Calculations on ordered Sr₀.₅Ca₁.₅Au (space group Pmc2₁) with r²SCAN yield an EFG tensor eigenvalue Vzz for Sr of 1.86 ×10²¹ V/m², an asymmetry parameter η of the Sr EFG tensor of 0.29, a magnitude of e²qQ/h at the Sr site of 13.7 MHz and a highest nuclear quadrupole resonance frequency of strontium of 2.27 MHz.
Calculations on Pt₂AgB₂ (space group I4/mmm) with r²SCAN yield an EFG tensor eigenvalue Vzz for Ag of 7.65 ×10²¹ V/m², an asymmetry parameter η of the Ag EFG tensor of 0.00, an EFG tensor eigenvalue Vzz for B of -0.97 ×10²¹ V/m², an asymmetry parameter η of the B EFG tensor of 0.00, a magnitude of e²qQ/h at the B site of 0.948 MHz and a highest nuclear quadrupole resonance frequency of boron of 0.474 MHz.
With r²SCAN+U, we obtain for AgCu₃Ni₄O₁₂ (space group Im-3) an EFG tensor eigenvalue Vzz for Ag of 0.00 ×10²¹ V/m², an EFG tensor eigenvalue Vzz for Cu of -11.9 ×10²¹ V/m², an asymmetry parameter η of the Cu EFG tensor of 0.13, a magnitude of e²qQ/h at the Cu site of 63.5 MHz, a highest nuclear quadrupole resonance frequency of copper of 31.9 MHz and an EFG tensor eigenvalue Vzz for Ni of -1.51 ×10²¹ V/m².
With r²SCAN, we obtain for ScRh2Ga (space group P4/mmm) an EFG tensor eigenvalue Vzz for Ga of 2.76 ×10²¹ V/m², an asymmetry parameter η of the Ga EFG tensor of 0.00, a magnitude of e²qQ/h at the Ga site of 11.4 MHz and a highest nuclear quadrupole resonance frequency of gallium of 5.71 MHz.